DFT results

1. interstitial-type O defect near the boundary of non-crystalline Al2O3 on non-crystalline InGaZn4O7, 6.7 Å into the amorphous InGaZn4O7 from interface 1, bonded to 2 O at charge +2, bonded to 1 Ga + 1 In + 2 Zn at charge -2: HISS (remark: one site in one model; the same calculation in HSE06 missed its lab check) transition level above valence band of amorphous InGaZn4O7 (+2/0) 1.25 eV, transition level above valence band of amorphous InGaZn4O7 (0/-2) 2.05 eV